DFT results

1. Ca3InP (No. 12): r2SCAN+rVV10 In 5s electron count per atom (filled states) 1.5, E_F-referenced center of mass of the occupied In 5s partial DOS -5.20 eV, In 5p electron count per atom (filled states) 3.2, E_F-referenced center of mass of the occupied In 5p partial DOS -1.18 eV, P 3p electron count per atom (filled states) 5.0, E_F-referenced center of mass of the occupied P 3p partial DOS -2.18 eV
2. La2Cu3SnGe4 (No. 115): r2SCAN Ge 4p electron count per atom (filled states) 3.0, E_F-referenced center of mass of the occupied Ge 4p partial DOS -3.41 eV
3. FePd6Bi (No. 225): r2SCAN Bi 6p electron count per atom (filled states) 2.9, E_F-referenced center of mass of the occupied Bi 6p partial DOS -5.13 eV
4. BiNiPtO6 (No. 102): r2SCAN+U Bi 6s electron count per atom (filled states) 1.1, occupied Bi 6s band centre relative to the VBM -9.46 eV, Bi 6p electron count per atom (filled states) 1.1, occupied Bi 6p band centre relative to the VBM -4.89 eV, Ni 3d electron count per atom (filled states) 8.1, occupied Ni 3d band centre relative to the VBM -2.93 eV
5. Bi2Sn3S8 (No. 12): r2SCAN+rVV10 Bi 6s electron count per atom (filled states) 1.9, occupied Bi 6s band centre relative to the VBM -10.94 eV, Bi 6p electron count per atom (filled states) 2.1, Sn 5s electron count per atom (filled states) 1.4, occupied Sn 5s band centre relative to the VBM -7.54 eV, Sn 5p electron count per atom (filled states) 1.9
6. C11H17ClO3Pd (No. 2): r2SCAN+rVV10 Pd 4d electron count per atom (filled states) 8.8, occupied Pd 4d band centre relative to the VBM -1.57 eV, H 1s electron count per atom (filled states) 0.7, occupied H 1s band centre relative to the VBM -5.28 eV, C 2p electron count per atom (filled states) 2.9, occupied C 2p band centre relative to the VBM -4.70 eV
7. Y3Pd13B2 (No. 191): r2SCAN Y 4d electron count per atom (filled states) 1.7, E_F-referenced center of mass of the occupied Y 4d partial DOS -2.76 eV, Pd 4d electron count per atom (filled states) 9.3, E_F-referenced center of mass of the occupied Pd 4d partial DOS -3.04 eV, B 2p electron count per atom (filled states) 2.4, E_F-referenced center of mass of the occupied B 2p partial DOS -4.89 eV
8. Ba3LaFe2O9 (No. 164): r2SCAN+U Fe 3d electron count per atom (filled states) 5.6, E_F-referenced center of mass of the occupied Fe 3d partial DOS -5.78 eV, O 2p electron count per atom (filled states) 5.0, E_F-referenced center of mass of the occupied O 2p partial DOS -2.17 eV
9. C24H32CuN4O6 (P-1): r2SCAN+rVV10 N 2p electron count per atom (filled states) 3.7, occupied N 2p band centre relative to the VBM -5.89 eV, H 1s electron count per atom (filled states) 0.7, occupied H 1s band centre relative to the VBM -5.80 eV, Cu 3d electron count per atom (filled states) 9.3, occupied Cu 3d band centre relative to the VBM -2.13 eV
10. Y2MnPt4Ga3 (P-4m2): r2SCAN Ga 4s electron count per atom (filled states) 1.2, E_F-referenced center of mass of the occupied Ga 4s partial DOS -7.20 eV, Ga 4p electron count per atom (filled states) 2.4, E_F-referenced center of mass of the occupied Ga 4p partial DOS -3.58 eV
11. Hf6CoAl2 (No. 189): r2SCAN Hf 5d electron count per atom (filled states) 3.0, E_F-referenced center of mass of the occupied Hf 5d partial DOS -1.65 eV, Co 3d electron count per atom (filled states) 7.9, E_F-referenced center of mass of the occupied Co 3d partial DOS -2.05 eV, Al 3p electron count per atom (filled states) 2.4, E_F-referenced center of mass of the occupied Al 3p partial DOS -2.27 eV
12. AgPoF6 (Fm-3m): r2SCAN Ag 4d electron count per atom (filled states) 9.5, E_F-referenced center of mass of the occupied Ag 4d partial DOS -1.81 eV, Po 6p electron count per atom (filled states) 1.2, E_F-referenced center of mass of the occupied Po 6p partial DOS -6.00 eV, F 2p electron count per atom (filled states) 5.5, E_F-referenced center of mass of the occupied F 2p partial DOS -3.77 eV